Calculated properties

Formula & Symmetry & System & Functional & Remark & Result \\
\hline
conversion of adsorbed Mo(C₂H₅)Cl₃ and adsorbed hydrogen into adsorbed MoCl₃ and adsorbed C₂H₆ on Mo(110) & - & - & harmonic transition-state theory on optB88-vdW//rev-vdW-DF2 & the same calculation in rev-vdW-DF2 missed its lab check on barriers; a bond is so stretched that an adsorbate may be little more than its pieces; further bonds break past the saddle & log10 k_fwd (s⁻¹ per site, unit coverages) at 200 °C 2.6; log10 k_fwd (s⁻¹ per site, unit coverages) at 300 °C 4.6; log10 k_fwd (s⁻¹ per site, unit coverages) at 400 °C 6.0 \\
B substituting for Si at the metastable form of the coincidence interface of C54 TiSi2(001) with N-terminated wurtzite AlN(000-1) & - & most stable site, one solute atom per 0.79 nm², matched at 4:9 surface cells, rotated by 0.1°, AlN strained by 2.5% and 1.9%, with a the shortest axis and c the longest & DFT-r2SCAN & an idealized interface, with no sites tried inside the AlN; the clean interface may be only metastable & solute-to-nearest-N distance for the B solute 1.57 Å; solute-to-nearest-Si distance for the B solute 2.16 Å; q_Bader of the B solute -0.42 e; Voronoi cell volume of the B solute 11.5 Å3 \\
transfer of one O atom from adsorbed CH₃NC(CH₃)(O)NCH₃ to the Ru(0001) surface to leave adsorbed Me-amd & - & Me-amd: N,N'-dimethylacetamidinate & rev-vdW-DF2 & not checked against measurements & reaction energy E_rxn, non-interacting separate adsorbates -1.24 eV \\
α-cristobalite SiO₂(101) with a single-silanol density of 4.9 nm⁻² & - & reaction O-H* + TiF4 → O-TiF3* + HF (first ligand exchange), 1.63 nm² surface cell & HSE06-D3(BJ)//r2SCAN+rVV10 with a ωB97M-V cluster correction & r2SCAN+rVV10 missed its lab check on barriers & reaction barrier with respect to the adsorbed initial state 0.90 eV; ETS relative to the separated reactants -0.20 eV; reverse barrier height measured from the adsorbed product state 0.63 eV; effective barrier with desorption included (largest climb from any state to a later one along the reaction path) 0.93 eV \\
near-interface Ga dangling bond backed by three N, Si₃N₄ on the polar faces of GaN & - & interface 1 (Si₃N₄ on Ga-polar GaN(0001)), 0.6 Å into the GaN & DFT-r2SCAN & one site in one model; a metastable level in HSE06; the defect moves or rebonds away from this site; the same calculation in HSE06 failed its lab check on Si and SiC & (0/-1) charge transition level above the VBM of GaN 1.63 eV \\
gas-phase oxidative addition Ir(EtCp) + H2 → IrH2(EtCp) & - & - & PBE0-D3(BJ)//ωB97X-D3(BJ) & the same calculation in ωB97M-V missed its lab check on transition metals' reaction enthalpies; strong spin-orbit coupling is left out & enthalpy of reaction at 298 K -263.8 kJ/mol \\
trigonal yttrium oxyfluoride & - & sulfur replacing fluorine (S_F) & DFT-r2SCAN & - & Bader charge of the S atom in charge state +5 2.45 e; Bader charge of the S atom in charge state +1 -0.24 e; Bader charge of the S atom in charge state -1 -1.29 e \\
bare W(110) slab & - & reaction MoCl5 → MoCl4* + Cl* at a full inhibitor layer of 1-hexyne (bound by BuCCH → C6H9* + ½ H2; 5.4 per nm²), surface cell area 1.48 nm², p = 10 Pa & transition-state theory on rev-vdW-DF2//r2SCAN+rVV10 & not checked against measurements; an unconfirmed saddle; the adsorbed precursor is ionized, so this holds only at about one per cell; the product can fall back, so it assumes a further step that takes 1 s; the top may be a constrained point on the way into the layer; with estimated vibrations & log₁₀ of the net reaction rate per surface site (s⁻¹) at 250 °C, side reactions ignored -17.0; log₁₀ of the net reaction rate per surface site (s⁻¹) at 400 °C, side reactions ignored -16.3; log₁₀ of the net reaction rate per surface site (s⁻¹) at 550 °C, side reactions ignored -15.8 \\
the gas-phase dissociation MoCp(OMe) → MoCp + OCH3 & - & - & ωB97M-V//ωB97X-D3(BJ) & not checked against measurements & BDE at 0 K 4.84 eV \\
MFM capacitor at 0 V (ferroelectric: tetragonal P4mm KNbO₃ (001), both electrodes: Pd (001)) & - & 16 cation planes thick, ending in NbO2 below and KO above, fcc Pd strained to fit the film, abrupt single-domain model, polarized toward the top interface & spin-polarized r2SCAN+rVV10 on geometries relaxed without spin & the same calculation in HSE06 missed its lab check; carriers spilled into the film in r2SCAN+rVV10, so barriers and fields reflect a pinned band edge, not the interface & electron Schottky barrier height with polarization pointing away from the interface -0.06 eV; φBn at the interface where P points from the film into the electrode 0.49 eV; p-type SBH (polarization away from the interface) 2.05 eV; hole Schottky barrier height with polarization pointing toward the interface 1.50 eV \\
clean (101̄0)-oriented GaN surface & - & Hf atom (in Cl3Hf; bonded to 3 Cl, and to 2 N and Ga of the surface) of the adsorbed product of the step HfCl4 → HfCl3* + Cl*, adsorbed at an areal density of 1.01/nm² & r2SCAN ΔSCF on r2SCAN+rVV10 geometries & not checked against measurements; the product may have lower forms; less sure for a transition metal in a compound & Hf 4f7/2 CLS in the initial-state approximation, relative to Hf bonded to 4 Cl in an isolated HfCl₄ molecule -0.43 eV \\
In-Ga-Zn oxide (amorphous, 3:1:2 metal atomic ratio) & - & Zn atom (bonded to 4 O; to 5 O without the defect; 3.34 Å from the defect) at an O vacancy holding two H (charge 0; as two H on metals; the missing O was bonded to 2 In, 1 Ga and 1 Zn; nearest metals In at 2.1 Å, In at 2.1 Å, Ga at 2.3 Å, Zn at 2.8 Å and Ga at 3.3 Å) & DFT-r2SCAN & such values missed their lab check; a learned potential made the glass; includes a lasting rearrangement of the glass & ⁶⁷Zn quadrupole coupling constant (C_Q) -26.1 MHz; EFG asymmetry parameter η 0.72 \\
second TS in the Zr-O bond-breaking reaction of the ZrO₂ model cluster Zr(OH)₃-OZr(OH)₃ with HF₂⁻(aq) & - & 3 further explicit waters, etchant at 1 mol/L, a path on which the metal first binds the new group; at this point: Zr-F forms & B3LYP-D4/C-PCM & - & zirconium–oxygen separation along the bond to the leaving group 1.981 Å; imaginary frequency (absolute value) 114 cm^-1; forming Zr–F bond distance 2.981 Å; angle between the forming bond and the leaving-group bond 75 ° \\
the gas-phase reaction Ge(tBu)Cl3 → GeCl3 + tBu & - & - & ωB97M(2)//PBE0-D3(BJ) & - & bond dissociation enthalpy, ΔH_298 319.5 kJ/mol \\
titanium disilicide & Fddd & substrate-free layer, 1.07 nm thick, parallel to the (001) plane, a < b < c setting, 5 atomic planes, ordered F adatoms on the top face, coverage 5.1 nm⁻² & DFT-r2SCAN & - & relaxed interlayer spacing d_1,2 (layers numbered from the top) 2.161 Å; relaxed interlayer spacing d_2,3 (layers numbered from the top) 2.143 Å; relaxed interlayer spacing d_3,4 (layers numbered from the top) 2.143 Å \\
aqueous [Hf(SO₃)(OH)₂(H₂O)₃] complex & - & pentagonal bipyramidal, singlet, ligand bound by 2 O; ligand, in any protonation state: sulfite & ωB97M-V/SMD//B3LYP-D4 with no outer waters & - & Hf partial atomic charge (IAO) 1.67 e; SO₃ ligand charge (IAO) -1.31 e; mean q_IAO per H₂O ligand 0.20 e; mean IAO charge of the hydroxo ligands -0.48 e; intrinsic atomic orbital (IAO) charge of the most positive hydrogen 0.443 e \\
gaseous MnBr(CO)3 & - & name: bromotricarbonylmanganese & ωB97M-V//ωB97X-D3(BJ) & not checked against measurements & EA (vertical) 1.67 eV; adiabatic electron affinity (AEA) 1.95 eV; vertical detachment energy (VDE) of the anion 2.27 eV \\
O vacancy near the interface of orthorhombic Hf₀.₅Zr₀.₅O₂(100) on amorphous SiO₂ & - & 0.3 Å into the orthorhombic Hf0.5Zr0.5O2 from interface 2, at a site bonded to 1 Hf + 1 Si + 1 Zr & DFT-HSE06 & one site in one model; this method missed its lab check & vertical level above valence band of orthorhombic Hf0.5Zr0.5O2 (charge -1 to 0) 4.01 eV; Franck-Condon shift in the final state of the -1 → 0 charge transition 1.09 eV; total mass-weighted displacement, 0/-1 3.1 amu^½ Å \\
I on Se's site in free-standing monolayer 2H-WSe2 & - & - & DFT-HSE06 & such values missed their lab check & (+1/0) charge transition level above the VBM 1.29 eV; (+1/0) charge transition level below the CBM 0.79 eV; ε(+1/0) − E_vac -4.19 eV; (0/-1) charge transition level above the VBM 2.12 eV; (0/-1) charge transition level below the CBM -0.04 eV; ε(0/-1) − E_vac -3.36 eV \\
polar orthorhombic Hf₀.₅Zr₀.₅O₂ with Si substituting for 6.25% of the cations & - & on a (111) polar-phase template at 0% epitaxial strain, in its own energetically favored orientation, one Hf₁₅Zr₁₅Si₂O₆₄ quasirandom configuration & DFT-PBEsol & not checked against measurements & energy above the polar Pca2_1 film 0.0 meV per formula unit \\
the reaction SiClN(C(CH3)(NCH3))(CH3)* → SiN(C(CH3)(NCH3))(CH3)* + Cl* on Si-terminated MnP-type RhSi(011) (axes b < a < c) & - & - & r2SCAN+rVV10//rev-vdW-DF2 & not checked against measurements & reaction energy E_rxn, non-interacting separate adsorbates 0.01 eV \\
tetragonal BaNi₂P₄ & - & r2SCAN-optimized geometry & r2SCAN + SOC + Boltzmann transport with a constant mean free path & not checked against measurements & transverse orbital magnetoresistance ratio averaged over three axes for field times mean free path of 100 T nm 2.3 %; transverse orbital magnetoresistance ratio averaged over three axes for field times mean free path of 1000 T nm 61 %; orbital LMR at B × MFP = 100 T nm (mean of three axes) 0.93 %; orbital LMR at B × MFP = 1000 T nm (mean of three axes) 15 % \\
surface reaction CH₃CH_ads → CH₂CH_ads + H_ads on NiSi(010) terminated by both Ni and Si atoms (axis convention b < a < c) & - & - & rev-vdW-DF2 & the barrier may be too low, as DFT didn't follow the whole path & breaking C-H bond distance at the TS 1.82 Å; ν‡ (magnitude of the imaginary frequency, fixed slab) 230 cm^-1; q_Bader(ads) at the TS -1.41 e; ZPE correction to Ea,fwd -0.15 eV \\
IGZO & P2/m & mercury replacing gallium (Hg_Ga), cation-ordered structure, total magnetic moment 0 μB for q = +1 and 1 μB for q = 0 & r2SCAN + one-dimensional multiphonon theory with HSE06 coupling & a lower electronic state was found; one charge would lose its carrier to a band; other routes probably dominate; such values missed their lab check badly, and real capture can be far faster & direct non-radiative multiphonon capture cross-section for electrons at 300 K, defect initially in charge state +1 5.7e-21 cm² \\